Computed values

MnP-type PdSi, r2SCAN structure, axes b < a < c
functional: r2SCAN + Boltzmann transport with a constant mean free path
remark: this method missed its lab check; the bands' parts of the mean Hall coefficient nearly cancel, so unequal scattering could change even its sign
ordinary weak-field Hall coefficient at 295 K (negative if electron-like) (field along a): 0.648 ×10⁻¹⁰ m³/C
ordinary weak-field Hall coefficient at 295 K (negative if electron-like) (field along b): -3.72 ×10⁻¹⁰ m³/C
ordinary weak-field Hall coefficient at 295 K (negative if electron-like) (field along c): 0.159 ×10⁻¹⁰ m³/C
ordinary weak-field Hall coefficient at 295 K (negative if electron-like) (averaged over directions): -0.971 ×10⁻¹⁰ m³/C

a-SiO$_2$ with an OH site density of 4.1 sites/nm², pentakis(dimethylamido)tantalum adsorbed on a full inhibitor layer of (dimethylamino)trimethylsilane (bound by SiMe3(NMe2) + H* → SiC3H9* + C2H7N; 2.8 per nm²), less one molecule per cell,, 1.45 nm² cell, gas at 10 Pa
functional: transition-state theory on ωB97M-V//r2SCAN+rVV10
remark: not checked against measurements; one patch of a glass that a learned potential made; the slab has a lower form; with estimated vibrations
log10 of the equilibrium fractional coverage by the intact molecule, ignoring reactions (250 °C): -8.8

bond-breaking step MoCl$_2$* → MoCl* + Cl* on nitrogen-precovered molybdenum (110), 7.1 N nm⁻², 1.12 nm² cell
functional: harmonic transition-state theory on RPBE//rev-vdW-DF2
remark: the layer rearranges into a higher form than its reference, and a lower one may exist; the saddle has no imaginary mode on a rigid slab
log10 of the forward rate constant in s⁻¹ (200 °C): 12.4
log10 of the forward rate constant in s⁻¹ (300 °C): 12.4
log10 of the forward rate constant in s⁻¹ (400 °C): 12.4
log10 of the backward rate constant in s⁻¹ (300 °C, per site at unit coverages): 9.4

conversion of Ta(NH$_3$)I$_3$* to Ta(NH$_2$)(HI)I$_2$* on N-terminated ε-TaN(10$\bar{1}$1)
functional: harmonic transition-state theory on optB88-vdW//rev-vdW-DF2
remark: the same calculation in rev-vdW-DF2 missed its lab check on barriers; only an estimate, as no saddle converged
log10 of the forward rate constant in s⁻¹ (200 °C): -8.7
log10 of the forward rate constant in s⁻¹ (300 °C): -4.7
log10 of the forward rate constant in s⁻¹ (400 °C): -1.9
log10 of the backward rate constant in s⁻¹ (300 °C): 6.4

hexagonal Ru [P6$_3$/mmc], vacancy-mediated migration of hafnium, on Ru's site, paired with a vacancy of Ru
functional: optB86b-vdW on r2SCAN geometries
remark: not checked against measurements
migration barrier (in all three dimensions): 2.22 eV
top of the highest hop in which the guest moves (above the lowest guest-vacancy pair): 0.63 eV
solute-vacancy binding energy (positive if they attract): 0.36 eV

InGaZnO$_4$ in the amorphous phase, O atom (neighbours Zn at 2.02 Å (which has 4 O), In at 2.11 Å (5 O), In at 2.12 Å (5 O), In at 2.27 Å (5 O); 2.54 Å from the defect) at an O vacancy (charge +2; the missing O was bonded to 3 In; nearest metals In at 2.1 Å, In at 2.2 Å, In at 2.2 Å, Zn at 3.0 Å and In at 3.2 Å), 1 eV broadening, energy scale calibrated to ZnO's measured peak
functional: LAK with a full core hole on r2SCAN geometries
remark: not checked against measurements; a learned potential made the glass
peak cross-section of the O K-edge absorption (1st of 3 peaks): 0.91 Mb
peak cross-section of the O K-edge absorption (2nd of 3 peaks): 0.97 Mb
peak cross-section of the O K-edge absorption (3rd of 3 peaks): 0.49 Mb

aqueous conversion of [WO2Cl(OH)2(H2O)]⁻ (distorted octahedral, singlet) to [WO2Cl(OH)2]⁻ (square pyramidal, singlet), balanced by liquid water
functional: LC-ωPBE-D3(BJ)/SMD//B3LYP-D4 with no outer waters
remark: not checked against measurements
standard Gibbs energy change at 25 °C: -0.6 kJ/mol

hydroxyl-covered monoclinic HfO$_2$($\bar{1}$11) with OH densities of 2.3 nm⁻² (terminal) and 2.3 nm⁻² (bridging), surface Hf atom (bonded to 6 O, and to O of the adsorbate; 1.6 Å below the adsorbate-free surface's top heavy atom; one of 2 alike) beside the adsorbed product of the step O-H* + Si(nPr)(OMe)3 → O-Si(nPr)(OMe)2* + MeOH, coverage 0.76 per nm²
functional: r2SCAN ΔSCF on r2SCAN+rVV10 geometries
remark: its lab check passed, but had no case like this; the product may have lower forms; less sure for a transition metal in a compound
core-level Hf 4f7/2 binding-energy shift (relative to the substrate's own line): 0.15 eV
initial-state part of the Hf 4f7/2 shift (relative to the substrate's own line): 0.02 eV
final-state (screening) part of the Hf 4f7/2 shift (relative to the substrate's own line): 0.13 eV